Simulation summary

SevenNet-l3i5 (machine-learned potential) run on Ge3 Si2 Sn1 (space group #44), -1% uniaxial strain along [010] finished: wavenumber of the lowest-lying optical phonon at the Brillouin zone centre (negative if imaginary) = 74.09 cm⁻¹
r2SCAN meta-GGA run on w-BAs (remark: doubtful: it includes the strain energy of another functional's geometry) finished: E_form = -0.10 eV atom⁻¹
DFT (PBEsol) run on Ga2 In1 N6 Sc3 (space group #156), -2.4% biaxial strain in the (0001) plane (remark: without LO-TO splitting) finished: highest phonon wavenumber at q = 0 (without LO–TO splitting) = 688 cm⁻¹
DFT (PBE) run on VO2 (space group I41/amd) finished: theoretical density = 4.163 g/cm^3, average distance from each atom to its closest neighbor = 1.925 Å, lattice constant a = 3.770 Å, lattice constant c = 9.311 Å, average distance from the V site to its 6 nearest neighbors = 1.929 Å; vs lab value: VO2 (P21/c): density = 4.65 g/cm³ (specific gravity)
vdW-DF-cx run on O6 Rb1 W2 (space group #225), +3% biaxial strain in the (001) plane finished: cell volume per atom = 13.9 A^3/atom
DFT (PBE) run on KNaPbN2 (space group P-4m2), +0.75% uniaxial strain along [110] finished: cell volume per atom = 21.8 A^3/atom
DFT (PBEsol) run on C1 Ge1 Si1 Sn1 (space group #25) finished: average DOS within approximately ±0.2 eV of the Fermi level = 0.264 states/eV per atom, ⟨vF⟩ = 8.418 10⁵ m/s
DFT (PBEsol) run on Ir1 Pb1 Th1 (space group #189) finished: average DOS within approximately ±0.2 eV of the Fermi level = 0.264 states/eV per atom
DFT (PBE) run on As2 O2 V1 Y2 (space group #187), at 2.5 GPa finished: total magnetic moment per atom = 0.27 μ_B/atom
DFT-LDA run on Pb2 S2 Se1 Sn1 (space group #44), -3% biaxial strain in the (001) plane finished: computed Eg = 0.00 eV
HSE06@PBE run on H3 I1 Sr2 (space group #164) finished: computed Eg (direct) = 3.583 eV
DFT (PBEsol) run on ordered CuGa₀.₅In₀.₅O₂ (space group #164) (remark: without LO-TO splitting) finished: highest phonon wavenumber at q = 0 (without LO–TO splitting) = 724 cm⁻¹